DFT results

At the PET-OMAD-S (machine-learned potential) level, Mg₂Sb₂S₄BrCl [Cm] shows a V/N of 22 A^3/atom.
According to DFT (PBEsol), WRu3Al2 [P4/mmm] (remark: without LO-TO splitting) has a highest Γ-point phonon frequency of 364 cm^-1.